1. RbFe2Br7 [C2]: DFT (r2SCAN) magnetisation μ0M in r2SCAN 0.00 T
2. Tl2CuFeF6 [I4/mmm]: DFT (r2SCAN) magnetisation μ0M in r2SCAN 0.00 T
3. gamma-FeLiO₂: DFT (r2SCAN) magnetisation μ0M in r2SCAN 0.00 T
4. NaMnWCl6 [P312]: DFT (r2SCAN) magnetisation μ0M in r2SCAN 0.00 T
5. Ba2Mn3AsP3 [Imm2]: DFT (r2SCAN) magnetisation μ0M in r2SCAN 0.00 T
6. OsLiO₃ [R32, #155]: DFT (r2SCAN) magnetisation μ0M in r2SCAN 0.00 T
7. LuCo2 [P63/mmc]: DFT (r2SCAN) magnetisation μ0M in r2SCAN 0.67 T
8. MoLuF₆ [P4/m, #83]: DFT (r2SCAN) magnetisation μ0M in r2SCAN 0.00 T